Computed values

When Hf2Nb2TaTi3C8 (P1, no. 1) is calculated with DFT-r2SCAN, the calculated band gap Eg is 0.00 eV. We ran DFT-PBEsol on VCr5 intermetallic (Cmmm, no. 65) and found that its calculated band gap Eg is 0.00 eV. When a film with its surfaces parallel to the (11-20) planes of CoNiCu3 intermetallic (thickness ≈ 7 Å, Pt substituted for the outermost Co) is calculated with DFT-HSE06, the calculated band gap Eg is 0.00 eV. When a two-dimensional structure of PtS2Cl2 (C2/m, no. 12) (layer count 1) is calculated with GW (G₀W₀@r2SCAN), the calculated band gap Eg is 2.13 eV. We ran DFT-HSE06 on MgIrZn (I4mm) and found that its calculated band gap Eg is 0.00 eV. We ran DFT-HSE06 on the (110) facet of LaYGa2 intermetallic (P4/mmm, no. 123) (10.2 Å thick film) and found that its calculated band gap Eg is 0.00 eV. We ran PBEsol+SOC on Co2WSi2 (I4/mmm) and found that its calculated band gap Eg is 0.00 eV. We ran rev-vdW-DF2 on the (100) facet of MgAuZn2 intermetallic (I-4m2, no. 119) (12.2 Å thick film) and found that its calculated band gap Eg is 0.00 eV.